Crystal & Space group & Case & Theory & Remark & Result \\
\hline
cubic carborundum & F-43m & [210] tensile deformation with full transverse and shear relaxation & r²SCAN & - & frequency of the softest non-translational phonon mode in a small supercell under 22.5% tensile strain (negative values denote imaginary modes) 6.77 THz \\
tetragonal tantalum trialuminide & I4/mmm & D0₂₂, [110] uniaxial compression, all other stress components zero & r²SCAN & past the first instability in r2SCAN & min. phonon freq. (14% compressive strain, small-supercell q-points, excl. Γ acoustic modes, imaginary if < 0) -2.16 THz; min. phonon freq. (16% compressive strain, small-supercell q-points, excl. Γ acoustic modes, imaginary if < 0) -3.96 THz; min. phonon freq. (18% compressive strain, small-supercell q-points, excl. Γ acoustic modes, imaginary if < 0) -5.36 THz; min. phonon freq. (20% compressive strain, small-supercell q-points, excl. Γ acoustic modes, imaginary if < 0) -6.70 THz; min. phonon freq. (30% compressive strain, small-supercell q-points, excl. Γ acoustic modes, imaginary if < 0) -13.86 THz \\